First-principles data

Calculations on TiW intermetallic in Cmmm (-2% equibiaxial strain in (001)) with EAM (force field) (remark: without LO-TO splitting) yield a maximum zone-center phonon frequency (no LO-TO splitting) of 287 cm^-1.
Calculations on parkerite-type Pd3Bi2Se2 with DFT (LDA) yield a N(E) within ~0.4 eV of EF of 0.341 states/eV per atom.